{"formula": "Ba3Sr2In3", "sg": "Immm", "xc": "r2SCAN", "d ln μ/d ln V of the magnetic moment μ": 0.48, "inverse volume compressibility [GPa]": 18.6}